tetragonal Au2KNaO2Rb4 (P4/mmm, no. 123) (m/n superlattice, m = 1, n = 1) was studied in DFT (PBEsol), where its bulk modulus equals 20 GPa.

monoclinic AgAuInSn (P2/m, no. 10) (m/n superlattice, m = 2, n = 2) was studied in MACE-MPA-0 (machine-learned potential) (remark: doubtful: it relaxed to a cell whose proportions differ from the given one's by over 8%), where its bulk modulus equals 46 GPa.

tetragonal Li3PS2Se2 (P-42m, no. 111) (m/n superlattice, m = 2, n = 2) was studied in PET-OMAD-S (machine-learned potential), where its bulk modulus equals 32 GPa.

tetragonal AlLaPt2Si (P4/nmm, no. 129) was studied in MACE-MPA-0 (machine-learned potential), where its bulk modulus equals 106 GPa.

Sn2Si2CGe3 (Pmm2) was studied in MACE-MPA-0 (machine-learned potential), where its bulk modulus equals 57 GPa.

Within MACE-MPA-0 (machine-learned potential), MgCdO2 (P-4m2) is found to have a bulk modulus of 96 GPa.

trigonal Cd2GeN4Si (P3m1, no. 156) (m/n superlattice, m = 1, n = 1) was studied in DFT (PBEsol), where its bulk modulus equals 139 GPa.

Within DFT (r2SCAN), Th2N2BrCl (P4mm) (1 + 1 superlattice) is found to have a bulk modulus of 64 GPa.

Within DFT (PBEsol), rhombohedral Al2AsP (R3m, no. 160) (m/n superlattice, m = 1, n = 1) is found to have a bulk modulus of 79 GPa.

Ti2Cr2CN3 (Cmm2) (2 + 2 superlattice) was studied in MACE-MPA-0 (machine-learned potential), where its bulk modulus equals 225 GPa.

tetragonal Cu6N2PdRh (P4/mmm, no. 123) (m/n superlattice, m = 1, n = 1) was studied in BLYP, where its bulk modulus equals 150 GPa.

Al2AsBi (P-4m2) was studied in DFT (PBEsol), where its bulk modulus equals 56 GPa.